Computed values

When AlIrLiNb (P4/nmm) is calculated with PET-OMat-S (machine-learned potential), the V/N is 15.4 Å^3/atom.

When Br6GeSr (Fm-3m) is calculated with PBEsol+D3(BJ)-ATM, the V/N is 39.5 Å^3/atom.